| crystal | symmetry | functional | remark | result | expt. |
|---|---|---|---|---|---|
| Zr2TaBi | P4/mmm | DFT-r2SCAN | - | density 10.85 g/cm³; mean distance to the nearest neighbour 3.050 Å; lattice constant a 3.679 Å; lattice constant c 6.475 Å; mean distance from Bi to its 10 nearest neighbours 3.123 Å | - |
| rock-salt MnO | Fm-3m | DFT-r2SCAN | not the ground state | density 5.340 g/cm³; mean distance to the nearest neighbour 2.226 Å; lattice constant a 4.452 Å; mean distance from Mn to its 6 nearest neighbours 2.226 Å | density 5.364 g/cm³ (manganosite, cubic, specific gravity), a = 4.43 Å (rock salt, powder, 293 K, paramagnetic) |